Computed values

Compound & Space group & Case & Functional & Remark & e²Qq/h of ¹¹⁵In [MHz] & Site spin magnetisation (Voronoi-cell integration) [electrons] \\
\hline
bixbyite In$_{2}$O$_{3}$ & Ia$\bar{3}$, #206 & gold at the indium position (AuIn), charge +1, spin 1/2, on the In site with 6 O at a mean 2.18 Å, about Ci symmetry, nucleus: In with 6 O at 2.12 to 2.28 Å, 3.38 Å from the atom with the most spin, mean of 2 alike & DD-PBE0 on HSE06 geometries & this charge is never the stable one & 179 & -0.002 \\